| Compound | Symmetry | Case | Method | Remark | Result |
|---|---|---|---|---|---|
| Ir4Co3Ni3 | P4/mmm | 1 + 1 superlattice | rev-vdW-DF2+SOC | - | density of states within about 0.4 eV of the Fermi energy 1.423 states/eV per atom; highest spin magnetic moment among all atomic sites 1.417 μ_B; largest single-atom μ$_{orb}$ (magnitude) 0.073 μ_B |
| CuHg2GaS4 | I-42m | - | DFT-r2SCAN | doubtful: the gap is so narrow that the bands may be inverted | harmonic average of the effective mass of holes over crystal directions 1.817 m₀ |
| Ti6WIr5 | Cmmm | - | HISS | - | density of states within about 0.4 eV of the Fermi energy 0.484 states/eV per atom |
| InCr$_2$Y$_2$ | Cmmm | - | DFT-PBEsol | - | V/N 20.9 Å^3/atom |
| B2 VRu | Pm-3m | - | DFT-PBEsol | - | density of states within about 0.4 eV of the Fermi energy 1.616 states/eV per atom |
| NaTiS2 | P-3m1 | - | DFT (LDA) | - | density of states within about 0.4 eV of the Fermi energy 0.570 states/eV per atom |
| Ca2LaScCu2Se6 | P-1 | 2 + 2 superlattice | DFT-r2SCAN | - | V/N 24.2 Å^3/atom |
| SrLiCuO2 | Imma | 1 + 1 superlattice | DFT-HSE06 | doubtful: two programs disagree under PBEsol | calculated E$_g$ 3.43 eV |